Computed values

the gas-phase reaction In(NCO)3 → In(NCO)2 + NCO
functional: ωB97M(2)//PBE0-D3(BJ)
remark: not checked against measurements
ΔH_diss(298 K) of the bond: 350.3 kJ/mol

gas-phase reaction NiCp(allyl) → NiCp + allyl
functional: ωB97M(2)//PBE0-D3(BJ)
remark: not checked against measurements; far from the other functionals
ΔH_diss(298 K) of the bond: 412.5 kJ/mol